Crystal & Space group & System & Theory & Remark & Atomic spin population (Voronoi partitioning) [electrons] \\
\hline
zinc-blende SiGe & F-43m, cubic & tungsten interstitial (W(i)), an ordered alloy, charge +1, spin 1/2, about C3v symmetry, nucleus: Si with 4 Ge at 2.39 to 2.41 Å, 4.6 Å from the atom with the most spin, mean of 6 alike & PBEsol on HSE06 geometries & sensitive to the k-mesh & 0.005 \\